DFT results

When the gas-phase dissociation Sn(hmds) → Sn + hmds (hmds: bis(trimethylsilyl)amido) is calculated with ωB97M-V//ωB97X-D3(BJ) (remark: not checked against measurements; an atom's spin-orbit lowering may be too small), the bond dissociation energy at 0 K is 3.22 eV.
We ran HSE06 ΔSCF on r²SCAN geometries on a pair made of a fluorine substitutional on oxygen and a silicon substitutional on zirconium (F_O–Si_Zr) in monoclinic zirconia (#14) (charge +1, on the O site with 3 Zr at 2.05 to 2.16 Å, atom: O with 1 Si at 1.78 Å and 3 Zr at 2.23 to 2.78 Å, 1.8 Å from the defect) (remark: such values missed their lab check) and found that its core-level O 1s binding-energy shift (relative to the same site in the perfect crystal) is 0.24 eV and its core-level O 1s binding-energy shift (relative to the mean over O's sites in the perfect crystal) is 0.49 eV.
When 3-atom Ti cluster supported on α-cristobalite SiO2(101) with a single-silanol density of 4.9 nm⁻² is calculated with r²SCAN+rVV10 (remark: this method missed its lab check; reactions weren't searched for, so a lower one may exist), the energy of a form that breaks surface bonds, relative to the lowest intact form is -5.13 eV.
When W incorporated at one Si lattice site in the surface plane of NiSi(010) with mixed Ni–Si termination (axis convention b < a < c) is calculated with rev-vdW-DF2 (remark: this method missed its lab check on pure metals), the substitution energy (W taken from solid W, Si returned to solid Si) is 2.89 eV and the segregation energy (from the like site 5.0 Å deep, negative if this site is favored) is -0.35 eV.
When an In atom (bonded to 5 O; 2.94 Å from the defect) at interstitial H (charge +1; as a hydroxyl; nearest metals In at 2.7 Å, In at 2.7 Å, In at 2.9 Å, Ga at 2.9 Å and In at 3.0 Å) in a-InGaO (In:Ga = 1:1) is calculated with r2SCAN meta-GGA (remark: not checked against measurements; a learned potential made the glass; without the cell's charged background, about 0.2 eV higher per unit of positive charge; with the core hole its sign may differ), the initial-state In 1s binding-energy shift (relative to its element's mean in the defect-free film) is 0.09 eV and the initial-state In 1s binding-energy shift (relative to the same atom without the defect) is 0.01 eV.
When a Zn atom (neighbours O at 1.92, 1.96 and 1.99 Å; H at 2.11 Å; nearest metal In at 2.79 Å; 2.11 Å from the defect) at an O vacancy holding one H (charge 0; as H on metal; the missing O was bonded to 1 In and 3 Zn; nearest metals In at 1.6 Å, Zn at 2.2 Å, Zn at 2.3 Å, Zn at 3.0 Å and In at 3.2 Å) in InGaZnO4 in the amorphous phase is calculated with LAK on r²SCAN geometries (remark: a learned potential made the glass; it may ionize in a larger cell; this form is never the stable one in HSE06), the net s spin on the atom (in its PAW sphere) is 0.031 electrons, the net p spin on the atom (in its PAW sphere) is 0.034 electrons and the net d spin on the atom (in its PAW sphere) is 0.012 electrons.
When *CCHCHCHCHC → *CCHCHCCHC + *H over Ru(10-11) is calculated with optB88-vdW//rev-vdW-DF2 (remark: the same calculation in rev-vdW-DF2 missed its lab check), the activation barrier from the adsorbed reactant is 0.28 eV.
We ran ωB97M-V//ωB97X-D3(BJ) on F loss from RuF2(NH2)⁺ to give RuF(NH2)⁺ in the gas phase (remark: not checked against measurements) and found that its dissociation energy at 0 K is 3.73 eV.
When CH2C(CH)CH2(ads) on Mo(111) is calculated with rev-vdW-DF2, the shortest bond from adsorbate C to surface Mo is 2.17 Å, the longest C-H bond length within the adsorbate is 1.11 Å and the longest C-C bond length within the adsorbate is 1.48 Å.
When a surface O atom (bonded to H and 2 Al, and to Hf of the adsorbate; donating 2 H bonds to O; level with the adsorbate-free surface's top heavy atom; O-Al 1.88 to 2.03 Å, O-adsorbate Hf 2.20 Å) beside the adsorbed product of the step O-HfCl3* + H2O → O-HfCl2(OH)* + HCl (earlier: HfCl4 binds at O-H and loses Cl as HCl) on α-Al2O3 (0001) (hydroxylated, bridging OH: 15.3 nm⁻²) (adsorbed at a surface density of 0.73 × 10¹⁴ per cm²) is calculated with r²SCAN+rVV10 (remark: the product may have lower forms), the bond length O-H is 0.98 Å and the shortest hydrogen-bond length from H to its acceptor (donated to O) is 2.03 Å.
When ZrO2 (polar orthorhombic, No. 29) doped with Al and Ta on 6.25% and 6.25% of the cation sites respectively (0 GPa, one Zr28Al2Ta2O64 quasirandom supercell, spatially uniform +P to −P switching, cross-plane oxygen motion through Pbcm) is calculated with DFT (PBEsol) (remark: not checked against measurements), the switching barrier is 128.2 meV per formula unit, the energy of the reversed state relative to the start, with the dopants left in place is 2.5 meV per formula unit and the spontaneous polarization (half the charge switched along c) is 73.6 μC/cm².
When vulcanite copper monotelluride (crystal structure from r²SCAN, cell edges a, b, c in order of increasing length) is calculated with LAK (remark: without dispersion, so weakly bound layers or chains may lie too far apart; the lattice has imaginary phonons at 295 K in one or more functionals), the product ρλ of resistivity and mean free path (constant mean free path, along a) is 9.29 ×10⁻¹⁶ Ω m², the product ρλ of resistivity and mean free path (constant mean free path, along b) is 13.5 ×10⁻¹⁶ Ω m², the product ρλ of resistivity and mean free path (constant mean free path, along c) is 727 ×10⁻¹⁶ Ω m² and the product ρλ of resistivity and mean free path (constant mean free path, from the conductivity's mean over directions) is 16.4 ×10⁻¹⁶ Ω m².
We ran binary-encounter-Bethe (BEB) theory on Hartree-Fock orbitals with an ωB97M-V threshold on gaseous CH3CF2 (name: 1,1-difluoroethyl radical) (remark: not checked against measurements) and found that its total electron-impact ionization cross section at 70 eV is 5.86 Å², its total electron-impact ionization cross section at 100 eV is 6.15 Å², its total electron-impact ionization cross section at 200 eV is 5.42 Å², its total electron-impact ionization cross section at 500 eV is 3.46 Å² and its total electron-impact ionization cross section at 1000 eV is 2.18 Å².
When the gas-phase dissociative ionization e⁻ + Ru(Me-amd)(CO)2 → Ru(CO)2⁺ + Me-amd + 2 e⁻ (Me-amd: N,N'-dimethylacetamidinato) is calculated with PBE0-D3(BJ)//ωB97X-D3(BJ) (remark: not checked against measurements), the thermochemical threshold energy at 0 K is 11.40 eV.
We ran harmonic transition-state theory on r²SCAN+rVV10//rev-vdW-DF2 on the reaction Mo(N(CH3)2)* → Mo* + N(CH3)2* on Mo/N-terminated β-Mo2N(001) (remark: the same calculation in rev-vdW-DF2 missed its lab check on barriers) and found that its log10 of the forward rate constant in s⁻¹ (200 °C) is 5.1, its log10 of the forward rate constant in s⁻¹ (300 °C) is 6.4, its log10 of the forward rate constant in s⁻¹ (400 °C) is 7.4 and its log10 of the backward rate constant in s⁻¹ (300 °C, per site at unit coverages) is 11.5.
We ran PBEsol ΔSCF on HSE06 geometries on a Ga atom (bonded to 6 O at 1.94 to 2.08 Å; 7.0 Å into the β-Ga2O3 from the interface) in a stack of amorphous Al2O3 layer on beta-Ga2O3(-201) (remark: atoms' shifts narrowly missed their lab check; one small model of the interface; the glass has partly ordered) and found that its core-level Ga 2p binding-energy shift (relative to the mean line inside the β-Ga2O3) is -0.08 eV, its initial-state part of the Ga 2p shift (relative to the mean line inside the β-Ga2O3) is -0.08 eV and its final-state (screening) part of the Ga 2p shift (relative to the mean line inside the β-Ga2O3) is 0.00 eV.